Calculated properties

| Formula | Space group | System | Theory | Remark | Result |
|---|---|---|---|---|---|
| gaseous Hf(NMe2)3(OH) | - | name: tris(dimethylamido)(hydroxo)hafnium | G0W0@ωB97X-D3(BJ)//ωB97X-D3(BJ) | not checked against measurements | vertical ionization energy from occupied level 1 (counted from the HOMO, degenerate levels as one) 8.1 eV; vertical ionization energy from occupied level 2 (counted from the HOMO, degenerate levels as one) 10.7 eV; vertical ionization energy from occupied level 3 (counted from the HOMO, degenerate levels as one) 11.0 eV; vertical ionization energy from occupied level 4 (counted from the HOMO, degenerate levels as one) 11.6 eV; vertical ionization energy from occupied level 5 (counted from the HOMO, degenerate levels as one) 12.8 eV; vertical ionization energy from occupied level 6 (counted from the HOMO, degenerate levels as one) 13.6 eV |
| aqueous In(OH)2(H2O)-AsH2 + HF reaction (In–As cleavage, InAs cluster model) | - | microsolvated by 4 extra waters, 1 mol/L etchant, metal binds the entering ligand first | PBE0-D3(BJ)/SMD//B3LYP-D4 | this method missed its lab check; no saddle was found, so a constrained structure stands in for it; includes the metal's uptake of water; the metal may hold too few waters | first transition-state free energy referenced to the reactants at infinite separation (indium–fluorine bond formation, 25 °C) 10.6 kJ/mol |
| gas-phase dissociative ionization e⁻ + NbCl4(OSiMe3) → NbCl4 + OSiMe3⁺ (rearranged) + 2 e⁻ | - | - | r2SCAN-D4//ωB97X-D3(BJ) | not checked against measurements | thermodynamic threshold (T = 0 K) 10.21 eV |
| second transition state in the aqueous cleavage of the Si-O bond of SiF3-OAl(OH)2(H2O) (a cluster model of a silicate of Al) by OH⁻ | - | 3 further explicit waters, etchant at 1 mol/L, associative path; at this point: 2 H transfers | ωB97M-V/SMD//B3LYP-D4 | - | WBI(Si–O_leaving) 0.78; intrinsic atomic orbital partial charge on the central silicon atom 2.00 e; leaving O atom charge (IAO) -1.08 e |
| surface reaction H2O2_ads → OOH_ads + H_ads on Rh(111) with 9.9 × 10¹⁴ cm⁻² of preadsorbed CO | - | slab area 1.01 × 10⁻¹⁴ cm² per cell | optB88-vdW//rev-vdW-DF2 | the same calculation in rev-vdW-DF2 missed its lab check on clean surfaces' barriers | activation energy (E_a) relative to the adsorbed reactant state 1.04 eV; transition-state energy relative to the gas-phase reactant 0.29 eV |
| low quartz (silica) | - | hafnium-phosphorus pair (Hf_Si–P_Si), charge 0, spin 1/2, about C1 symmetry, nucleus: Si with 4 O at 1.61 to 1.62 Å, 3.04 Å from the atom with the most spin | DD-PBE0 on HSE06 geometries | this charge is never the stable one; the isotropic part lacks core polarization | isotropic part of the ²⁹Si hyperfine tensor -31.5 MHz; axial component b of the ²⁹Si hyperfine tensor (A∥ = a + 2b) -3.13 MHz |
| cubic Y2O3 | Ia-3 | N on O's site next to N on O's site, charge +1, C2 symmetry | DFT-r2SCAN | - | length of the defect's N-N bond 1.385 Å; total magnetic moment (spin contribution) 1 μ_B |
| SnF4 (001) surface | - | reaction Sn* + 4 F* + SiBr4(g) → Sn vacancy + SnF3Br(g) + SiFBr3(g) at a top Sn atom (originally bonded to 6 F), periodic surface cell, 1.65 nm² in area | ωB97M-V//r2SCAN+rVV10 | r2SCAN+rVV10 missed its lab check on which materials etch | ΔE_rxn per atom removed (overall reaction) 3.13 eV |
| Br-exchanged Ge(110):H (one H per top Ge atom) with 6.6 H per nm² converted to Br | - | reaction H(surface) + HBr(g) → Br(surface) + H2(g), periodic surface cell, 1.36 nm² in area | rev-vdW-DF2//r2SCAN+rVV10 | r2SCAN+rVV10 missed its lab check on metals | cumulative average reaction energy up to this coverage, starting from zero -0.72 eV; mean differential reaction energy over the coverage step from 4.4 per nm² to this coverage -0.46 eV |
| wurtzite aluminum nitride | P6_3mc | hafnium-silicon pair (Hf_Al–Si_Al), charge +1, spin 1/2, about C1 symmetry, nucleus: Al with 4 N at 1.86 to 1.94 Å, 2.94 Å from the atom with the most spin | DFT-HSE06 | sensitive to the k-mesh | ²⁷Al C_Q 6.04 MHz; quadrupole asymmetry parameter 0.57; Voronoi atomic spin population ρ 0.057 electrons; net p-electron spin within the atom's projector augmented-wave sphere 0.004 electrons; atomic d spin population ρ_d (PAW sphere) 0.008 electrons |
| RuTi | Pm-3m | interstitial oxygen (O_i) diffusion | RPBE on rescaled r2SCAN geometries | not checked against measurements | E_m (3D diffusion, without ZPE) 1.59 eV; migration energy E_m for three-dimensional diffusion including r2SCAN ZPE 1.59 eV |
| vacant Al site near the boundary between Al2O3 and Al0.25Ga0.75N(0001) | - | 4.1 Å into Al0.25Ga0.75N from interface 2, N-polarity (000-1) face of Al0.25Ga0.75N touching Al2O3, 4 bonds to N | DFT-HSE06 | one site in one model; the defect moves or rebonds away from this site; this method missed its lab check | one third of the trace of the 14N hyperfine tensor A, atom with the most spin, charge state +4 33.8 MHz |
| model 4 of the SiO2/Si(001) interface | - | added F atom (bonded to 1 Si at 1.57 Å; 4.2 Å into the amorphous SiO2 from the interface) at a Si dangling bond (backed by three O) with added F (charge 0; 4.0 Å into the amorphous SiO2 from the interface) in a stack | HSE06 ΔSCF | atoms' shifts narrowly missed their lab check; one small model of the interface | F 1s BE (vs. Si VBM, calibrated to one measured peak) 686.17 eV |
| zincblende aluminum phosphide | F-43m | tantalum substituting for aluminum (Ta_Al), q = +2, defect density 1×10²⁰ cm⁻³, without phonon-carrier scattering | r2SCAN + T-matrix and Boltzmann transport | this method missed its lab check on dopants that give free carriers; the defect's scattering is probably a little low | ⟨τ_ph-def⁻¹⟩ at 1 THz 1.7 ns⁻¹; ⟨τ_ph-def⁻¹⟩ at 1.5 THz 17 ns⁻¹; ⟨τ_ph-def⁻¹⟩ at 2 THz 220 ns⁻¹; ⟨τ_ph-def⁻¹⟩ at 3 THz 150 ns⁻¹; ⟨τ_ph-def⁻¹⟩ at 4 THz 110 ns⁻¹; ⟨τ_ph-def⁻¹⟩ at 6 THz 110 ns⁻¹ |
| non-crystalline In–Ga–Zn oxide with [In]:[Ga]:[Zn] = 2:1:2 | - | O atom (of a hydroxyl; neighbours Zn at 2.07 Å (which has 4 O), In at 2.27 Å (6 O), In at 2.37 Å (6 O); H at 0.970 Å; 0.97 Å from the defect) at interstitial H (charge +1; as a hydroxyl; nearest metals Zn at 2.4 Å, In at 2.7 Å, In at 2.7 Å, In at 2.8 Å and Zn at 2.9 Å) | LAK ΔSCF on r2SCAN geometries | a learned potential made the glass; without the cell's charged background, about 0.2 eV higher per unit of positive charge | oxygen 1s core-level binding energy minus its mean value in the film without defects 1.78 eV |
| dissociation of adsorbed CH3CH(CH3)NCHCHNC(CH2)CH3 into adsorbed CH3CH(CH3)NCH and CH3C(CH2)NCH on Ni/Si-terminated NiSi(010) (lattice parameters b < a < c) | - | - | harmonic transition-state theory on r2SCAN+rVV10//rev-vdW-DF2 | the same calculation in rev-vdW-DF2 missed its lab check on barriers; the saddle has no imaginary mode on a rigid slab | log10 of the rate constant of the forward reaction in s⁻¹ at 200 °C -1.5; log10 of the rate constant of the forward reaction in s⁻¹ at 300 °C 1.1; log10 of the rate constant of the forward reaction in s⁻¹ at 400 °C 2.9; 300 °C reverse rate constant per site at unit coverages, log10(k/s⁻¹) -1.9; log10 of the reaction probability per incident gas molecule at 300 °C 0.0 |
| cassiterite (tin dioxide) | - | osmium substituting for tin (Os_Sn), lowest-energy configuration for each charge state | DD-r2SCAN | not checked against measurements | minimum principal component of the elastic dipole tensor, charge state +2, Fermi level at the valence band maximum (positive for expansion) -9.4 eV; intermediate principal double-force moment of the defect (elastic dipole, positive = expansive), charge +2, Fermi level at the top of the valence band -7.0 eV; P_1 in the +2 charge state for E_F = E_v (elastic dipole principal values ordered P_1 ≥ P_2 ≥ P_3, positive for dilatation of the crystal) -2.4 eV |
| oxygen vacancy (V_O) in amorphous indium tin oxide with In:Sn = 1:1 | - | average over sites, Fermi energy at the conduction band bottom, with respect to ½O2 | HISS | a learned potential made the glass; not checked against measurements | energy required to form the defect in charge state +2 3.21 eV |
| 2H-MoTe2 (P63/mmc) with Ta on 4.17% of the Mo sites (5.4×10²⁰ cm⁻³) | - | bulk layered crystal, periodic array of neutral dopants, at the undoped r2SCAN+rVV10 lattice, no spin-orbit coupling | HSE06 on r2SCAN+rVV10 geometries | this method missed its lab check | theoretical change in E_g on adding as many holes to the undoped host in jellium -0.024 eV |
| Pt2Al3 | P-3m1 | nitrogen-vacancy pair (N_i–V_Al), Al(1a) vacancy | RPBE | not checked against measurements; a lower pair with a displaced host atom isn't counted; only metastable, as the same atoms are lower as a pair | defect formation energy relative to the lowest-energy N site at the Pt-rich limit where a native defect becomes spontaneous 0.59 eV; defect formation energy relative to the lowest-energy N site at the Al-rich limit where a native defect becomes spontaneous 3.96 eV; relative formation energy of N (most stable site = 0) at chemical potentials midway between the two limits 2.00 eV |
| the aqueous reaction HF + SiH3(OH) → SiH2F(OH) + H2 | - | undissociated molecules at 1 mol/L in pure water, no explicit solvent | DLPNO-CCSD(T)/CBS//B3LYP-D4 plus ωB97M-V/SMD solvation | checked against only a few measurements; the continuum hydrates HF too weakly | change in Gibbs energy on reaction at 25 °C -117.4 kJ/mol |
| zincblende gallium phosphide | F-43m | copper substituting for gallium (Cu_Ga), charge -1, spin 1/2, about C1 symmetry, nucleus: P with 4 Ga at 2.36 to 2.38 Å, 5.89 Å from the atom with the most spin, mean of 2 alike | DFT-HSE06 | - | Voronoi atomic spin population ρ 0.025 electrons; s-orbital spin population in the atom's PAW sphere 0.001 electrons; net p-electron spin within the atom's projector augmented-wave sphere 0.015 electrons |
| reconstructed a-Si3N4 surface with NH2 and NH groups, further modified with 6.9 HCl per nm² | - | recoil ejection of SiCl2 from the surface, SiCl2 recoiling as a unit along the outward normal, bound to the surface by 2 Si–N bonds, its Si initially 4.09 Å below the uppermost atom, 1.16 nm² supercell at 0 K | r2SCAN+rVV10 on r2SCAN geometries | not checked against measurements; a learned potential made the glass | unrelaxed binding energy of SiCl2 (cost of removal as a neutral unit, all atoms fixed) 8.83 eV |
| bare (110)-oriented molybdenum surface | - | Nb atom (in Cl2Nb; bonded to 2 Cl, and to 4 Mo of the surface) of reacted NbCl5 (split into Cl2Nb (on Mo) and 3 × Cl (on Mo)), adsorption density 0.89 nm⁻² | r2SCAN on r2SCAN+rVV10 geometries | other products may be lower | Bader charge on Nb in the ground state 1.01 e; Nb Bader charge (core-hole state, incl. hole charge) 0.59 e; Bader electron gain ΔN of the adsorbate in response to core ionization (overestimates the transferred charge) 1.34 |
| reaction Si3H8* → SiH3SiHSiH3* + H* on Si-terminated MnP-type RhSi(011) (axes b < a < c) precovered with 4.4 PF3 per nm² | - | slab area 1.58 × 10⁻¹⁴ cm² per cell | harmonic transition-state theory on r2SCAN+rVV10//rev-vdW-DF2 | the same calculation in rev-vdW-DF2 missed its lab check on clean surfaces' barriers | log10 of the unblocked reaction probability per gas-surface encounter at 300 °C (no blocking by the layer) -5.4 |
| CH3C(O)CHCCH2 adsorbed on Si-terminated IrSi(011) (axes b < a < c) precovered with 2.5 OH per nm² | - | slab area 1.57 × 10⁻¹⁴ cm² per cell | rev-vdW-DF2 | - | net charge of the adsorbed species by Bader analysis -1.27 e; work function shift upon adsorption -0.39 eV; highest harmonic wavenumber of the adsorbate 3079 cm-1 |
| clean amorphous Al2O3 surface | - | Cl atom (bonded to Ti, and to Al of the surface; one of 2 alike) of intact adsorbed TiCl4, adsorption density 0.90 nm⁻² | r2SCAN ΔSCF on r2SCAN+rVV10 geometries | not checked against measurements; one small patch, and a learned potential made the glass; at best metastable, as a reacted form is lower | ΔBE(Cl 2p3/2) vs. Cl bonded to Ti in TiCl4(g) -0.69 eV; ΔBE_initial(Cl 2p3/2) vs. Cl bonded to Ti in TiCl4(g) -0.08 eV; electronic relaxation part of the chlorine 2p3/2 XPS shift, referenced to Cl attached to Ti in TiCl4 vapour -0.61 eV |
| amorphous In-Zn oxide (In:Zn = 1:1) | - | In atom (bonded to 5 O; 2.46 Å from the defect) at an O vacancy with one H 4.6 Å away (charge -1; as H on metal; the missing O was bonded to 3 In and 1 Zn; the metals nearest to the vacant site are In at 1.7 Å, In at 2.3 Å, In at 2.5 Å, In at 2.5 Å and Zn at 3.5 Å) | DFT-r2SCAN | not checked against measurements; a learned potential made the glass; it may ionize in a larger cell; metals trap two of the electrons, and in HSE06 such forms are almost never as stable as charge +1; without the cell's charged background, about 0.2 eV higher per unit of positive charge; with the core hole its sign may differ | initial-state contribution to the In 1s binding energy shift from the average over In atoms in the defect-free film 0.13 eV; initial-state chemical shift of the In 1s XPS binding energy from the same atom's defect-free value -0.23 eV |
| non-crystalline In-Ga oxide of metal composition In:Ga = 1:5 | - | O atom (bonded to 1 In and 2 Ga; 3.84 Å from the defect) at interstitial H (charge -1; as H on metal; nearest metals Ga at 1.6 Å, Ga at 2.9 Å, In at 3.4 Å, In at 3.4 Å and Ga at 3.5 Å) | HSE06 on r2SCAN geometries | such values missed their lab check; a learned potential made the glass; usually not the lowest form at this charge | C_Q(¹⁷O) 6.23 MHz |
| layered h-Al0.75Sc0.25N (constrained flat) doped with 4.17 cat.% Hf and with C on 4.17% of the anion sites | - | fully relaxed, single Al34Sc12Hf2C2N46 SQS | DFT-PBEsol | not checked against measurements | energy relative to the wurtzite phase 67.1 meV per formula unit |
| non-crystalline Ga-Zn oxide of metal composition Ga:Zn = 1:5 | - | Zn atom (bonded to 4 O at 1.93 to 1.99 Å) (the lower in coupling of 2 such), defect-free, melt-quenched sample 4 | DFT-r2SCAN | such values missed their lab check; a learned potential made the glass | C_Q(⁶⁷Zn) 14.1 MHz; η (EFG) 0.63 |
| hydroxylated h-La2O3(0001) with 10.0 OH/nm² | - | reaction O-H* + InMe3 → O-InMe2* + CH4 (first ligand exchange), slab model with a 1.20 nm² lateral cell | RPBE//r2SCAN+rVV10 | r2SCAN+rVV10 missed its lab check on barriers | ΔE‡ (from the adsorbed state) 0.97 eV; transition-state energy relative to the separated reactants 0.57 eV |